First-principles data

With DFT (PBEsol), we obtain for the neutral C vacancy (V_C) in Sc4InGeC2 (P-6m2, No. 187) (32-atom cell) a density of states within about 0.4 eV of the Fermi level of 0.499 states/eV per atom.